compound; symmetry; functional; result
Sr₂Pt₂Ge; Fdd2; DFT (r2SCAN); "ħω_p (intraband, unscreened) 2.35 eV; minimum unscreened ħω_p over polarizations 1.41 eV; energy of the lowest plasmon mode 11.71 eV; plasmonic FOM (−Re ε/Im ε) at 633 nm 0.23; fraction of incident sunlight absorbed by an opaque specimen 47 %; visible light transmittance of a 10 nm film 36 %"
C₁₃H₁₁ClN₂O₂; P1̄; r2SCAN+rVV10; "distance to the convex hull 335 meV per atom; crystal binding energy relative to isolated atoms 5.00 eV/atom; crystal density 1.50 g/cm3"